Calculated properties

[ωB97M-V//r2SCAN+rVV10] amorphous HfO2 with 6.7 OH per nm², carrying the product of O-H* + MoCp2H2 → O-MoH(C5H5)2* + H2, reaction MoH(C5H5)2* + H2 → MoH2(C5H5)2* + H* (with that H on an atom that held the fragment), 1.19 nm² cell (remark: not checked against measurements; a product has no bond to the surface, and might desorb; one patch of a glass that a learned potential made; other bonds change too): reaction energy to the adsorbed products, relative to the separated reactants = -1.16 eV
[r2SCAN+rVV10] clean TiN(100) surface, reaction Ru(EtCp)2 → C14H17Ru* + H* (by C-H scission, on the surface's metal atoms; Ru(EtCp)2 = bis(ethylcyclopentadienyl)ruthenium) at a full inhibitor layer of pentanenitrile (bound by BuCN → C5H8N* + ½ H2; 2.8 per nm²), less one molecule per cell,, surface cell area 1.78 nm² (remark: not checked against measurements; its electronic state is in doubt; other bonds change too): reaction energy to the adsorbed products, relative to the separated reactants = 0.22 eV